Computed values

Task: estimate the SevenNet-0 (machine-learned potential) result for a substitutional lanthanum impurity at the yttrium site (La_Y) in tetragonal Mg2Pd3Y [P4/mmm, tetragonal] (substituted fraction x = 1/4).
Answer: substitution energy 0.43 eV

Task: estimate the DFT-HSE06 result for a substitutional nitrogen impurity at the oxygen site (N_O) in monoclinic CuLi2O2 [C2/m, monoclinic] (substituted fraction x = 1/12) (remark: doubtful).
Answer: theoretical max. energy gap near EF 1.014 eV

Task: estimate the DFT-PBEsol result for hollandite Cr4KO8.
Answer: mean density of states in a window of roughly ±0.4 eV centred on EF 0.346 states/eV per atom, spin polarisation in the vicinity of the Fermi level 99.31 % and max. atomic spin moment ms 1.964 μ_B

Q: What does DFT-HSE06 give for a neutral Ti vacancy in TiIrSi [P31m] (27-atom cell) (remark: doubtful: the average over energy may be far from the value at the Fermi level itself, and can even change the other way)?
A: The mean density of states in a window of roughly ±0.4 eV centred on EF is 0.356 states/eV per atom.